Calculated properties

Pd$_3$Pt (space group I4/mmm) | r2SCAN | theoretical bandgap: 0.00 eV
Tl$_2$PbO$_2$ (space group Pnma) | r²SCAN+rVV10 | ρ: 9.42 g/cm^3 | E$_{hull}$ (compound itself excluded from the hull): 39 meV atom⁻¹ | E$_{coh}$: 3.58 eV/atom
LaAg$_3$(PO$_4$)$_3$ (space group Fm$\bar{3}$c) | r2SCAN | ΔE$_f$: -1.94 eV/atom
SrBeGe$_2$S$_6$ (space group I4/mcm) | HSE06 | theoretical bandgap: 3.17 eV